First-principles data

Calculations on Ni_Ta in monoclinic TaTe4 (C2/c, No. 15) (1 in 6) with OFR2 (remark: doubtful: it includes the strain energy of another functional's geometry) yield a substitution energy of 2.0 eV.
Calculations on the (100) surface plane of orthorhombic CdHg4SeTe4 (Imm2, No. 44) (9.1 Å film) with DFT-PBEsol yield a surface energy σ of 0.2 J/m^2.